crystal & symmetry & functional & result \\
\hline
monoclinic Ir₆Ba₇O₁₉ & C2/m & DFT-r2SCAN & crystallographic density D_x 8.65 g/cm3; E_compound − E_competing phases 1 meV per atom; energy of cohesion 5.37 eV atom⁻¹ \\
triclinic Ti₁₂Na₂O₂₅ & P1 & DFT-HSE06 & crystallographic density D_x 3.53 g/cm3; E_compound − E_competing phases 11 meV per atom \\
monoclinic Ti₆Na₂O₁₃ & C2/m & r2SCAN+rVV10 & crystallographic density D_x 3.54 g/cm3; E_compound − E_competing phases 9 meV per atom; energy of cohesion 6.47 eV atom⁻¹ \\
tetragonal Bi₄ZnCe₂ & P4̄m2 & DFT-r2SCAN & crystallographic density D_x 9.30 g/cm3; E_compound − E_competing phases 4 meV per atom; energy of cohesion 3.33 eV atom⁻¹; density of states at the Fermi level 0.40 per eV per atom \\